Calculated properties

1. tetragonal spinel manganese orthotitanate(100) surface, a half-occupied layer of O termination above 2 Mn, from the bulk band edges: HSE06 IP 4.70 eV
2. Sr2Ga2O5 (Pbca), (100) surface, ending in half a plane of Sr2O2 over Ga, O, O, O, Ga, SrO, SrO, Ga, O, O, O, Ga, Sr2O2 and Ga, from the bulk band edges: r2SCAN IP 5.21 eV